[RPBE//rev-vdW-DF2] reaction CHC* → CH* + C* on Co/Si-terminated CoSi(100) precovered with 12.8 Si per nm², simulation cell of 1.17 nm² in the surface plane (remark: the surface itself rearranges; the barrier may be too high, as the path starts above the reactants' lowest state; the products may have a lower form, or attract): reverse activation barrier from the separately adsorbed products = 0.88 eV
[r2SCAN+rVV10//rev-vdW-DF2] the reaction N2H4* → 2 NH2* on Ru(0001) precovered with 5.9 NH per nm², 1.02 nm² cell (remark: the same calculation in rev-vdW-DF2 missed its lab check on clean surfaces' barriers; the layer rearranges into a lower form than its reference): reverse activation barrier from the separately adsorbed products = 2.31 eV